DFT results

CaP2N4 [Cc], Mo substituting for P (site 2 of 2), 1 in 8
functional: r2SCAN+D3(BJ)
substitution energy: 2.7 eV

Ni5Ru3Si12 [C222]
functional: r²SCAN
energy of formation: -0.2 eV/atom

Sc6Ag5Cu [Immm], neutral Ag-on-Sc antisite (next to 7 Ag, 1 Cu and 6 Sc), 24-atom cell
functional: r²SCAN
mean outward shift of the defect site's first shell of neighbours: 0.029 Å
largest shift of a host atom: 0.220 Å

Al8N2P4SbAs [Amm2]
functional: PET-OMAD-S (machine-learned potential)
shear modulus (Hill average): 45.49 GPa
Young's modulus (Hill average): 116.3 GPa
highest zone-centre vibration of the computed cell: 622.5 cm⁻¹
energy of mixing from Al4NP2As and Al4NP2Sb in the Pmm2 structure: 5.849 meV/atom
Poisson's ratio (Hill average): 0.278
longitudinal speed of sound in a polycrystal: 6.805 km/s

Sr2AgCu3As4 [C222], gold on the copper site (AuCu) (4-fold site), on 1 of 9 sublattice sites
functional: HISS
density of states within about 0.4 eV of the Fermi level: 0.231 states/eV per atom

zirconium disilicide [C2/c], tungsten on the zirconium site (WZr), on 1 of 10 sublattice sites
functional: HSE
density of states within about 0.4 eV of the Fermi level: 0.277 states/eV per atom

Ga7P5Sb2 [Cm], indium on the gallium site (InGa) (site 3 of 7), on 1 of 21 sublattice sites
functional: LDA
remark: doubtful: it includes the strain energy of another functional's geometry
substitution energy: 0.2 eV

BaMg6Ga4 [P-6m2], neutral vacant magnesium site (VMg) (11-fold site), supercell of 33 atoms
functional: r²SCAN
density of states within about 0.4 eV of the Fermi level: 0.318 states/eV per atom